formula & symmetry & system & method & remark & VBM depth below vacuum [eV] \\
\hline
monoclinic B2 Ba2 Co1 O6(010) slab & #12 & 7.9 Å thick film & HISS & not the ground state & 6.45 \\
KRhSe2 & R3m & (11-20) surface, 9.6 Å film & DFT (LDA) & - & 3.78 \\
tetragonal H1 N1 Sr1(110) slab & #107 & 15.9 Å thick film & rev-vdW-DF2 & - & 2.58 \\
Au1 In1 Te2 & - & two-dimensional crystal & r2SCAN+D3(BJ) & - & 5.90 \\
NiF3 & - & (11-20) film, about 10 Å thick, with H for the outermost F & HSE03 & - & 7.89 \\
monoclinic ordered WSSe0.5Te0.5 & #8 & two-dimensional crystal, 1 layer thick & rev-vdW-DF2 & doubtful & 5.64 \\
trigonal ordered In0.5Ga0.5P0.25Sb0.75(11-20) slab & #156 & 4.3 Å thick film & DFT-HSE06 & - & 5.59 \\
α-quartz GeO2(10-11) slab & #152 & 13.8 Å thick film & r2SCAN+D3(BJ) & - & 7.87 \\
KBaHgSb & F-43m & (110) surface, 5.8 Å film & DFT-PBEsol & - & 2.94 \\
monoclinic Cd3 Se2 Te1(010) slab & #9 & 7.6 Å thick film & DFT-r2SCAN & - & 5.79 \\
rhombohedral ordered In0.8Al0.2As0.6Sb0.4(11-20) slab & #160 & 8.7 Å thick film & optPBE-vdW & - & 4.99 \\
InGaPAs & Pmm2 & (010) surface, 14.2 Å film & DFT-r2SCAN & - & 5.08 \\
rhombohedral Hf1 S2 & #166 & two-dimensional crystal, 3L & HSE06+D3 & - & 6.98 \\
orthorhombic ordered AlP0.4Sb0.6(100) slab & #44 & 4.2 Å thick film & DFT-r2SCAN & - & 5.71 \\
orthorhombic PbCl2(001) slab & - & 19.9 Å thick film & DFT-r2SCAN & - & 7.36 \\
hexagonal Na1 O1(11-20) slab & #194 & 5.5 Å thick film & r2SCAN+D4 & - & 3.40 \\
BaPbF6 & R-3 & (11-20) surface, 7.4 Å film & sX-LDA & - & 11.52 \\
monoclinic Cl6 Rb1 V1(010) slab & #12 & 10.3 Å thick film & DFT-r2SCAN & - & 7.52 \\
Br2 O1 Y2 & - & two-dimensional crystal & DFT-HSE06 & - & 4.42 \\
BaH4O2Br2 & C2/c & (001) surface, 7.6 Å film & DFT-r2SCAN & - & 6.75 \\
Mo4TeSe2S5 & - & sheet & TASK & doubtful & 5.45 \\
tetragonal Al2 Bi1 Sb1(110) slab & #122 & 13.3 Å thick film & r2SCAN+rVV10 & - & 4.78 \\
tetragonal La1 O4 V1(001) slab & #88 & 8.9 Å thick film & DFT-r2SCAN & - & 7.06 \\
tetragonal Hf1 N2 O1 Zr1(100) slab & #107 & 6.0 Å thick film & DFT-HSE06 & - & 5.25 \\
monoclinic Hf1 Pt4 S4 Se6 & #8 & two-dimensional crystal, 1 layer thick & HSE06+D3(BJ) & - & 5.81 \\
monoclinic F4 Li1 Mn1(010) slab & #14 & 9.3 Å thick film & DFT-r2SCAN & - & 7.32 \\
cubic Cr1 Cs2 F6 Na1(110) slab & #225 & 9.2 Å thick film & r2SCAN+rVV10 & - & 5.22 \\
Sr2AsI & - & (11-20) film, about 9 Å thick (on the ordered crystal's own axes), with Sb for the outermost As & DFT-r2SCAN & - & 3.84 \\
Ca5MgS6 & C2/m & (010) surface, 11.8 Å film & DFT-r2SCAN & - & 4.57 \\
Hg3STe2 & Cmc21 & (010) surface, 3.8 Å film & HISS & - & 5.83 \\
trigonal ordered Cd0.75Zn0.25S0.5Te0.5(11-20) slab & #156 & 8.5 Å thick film & PBEsol+D3(BJ) & - & 5.63 \\
Se1 Si2 & - & bismuth-on-selenium substitution in a sheet, 1 out of 16 & DFT-r2SCAN & doubtful & 4.80 \\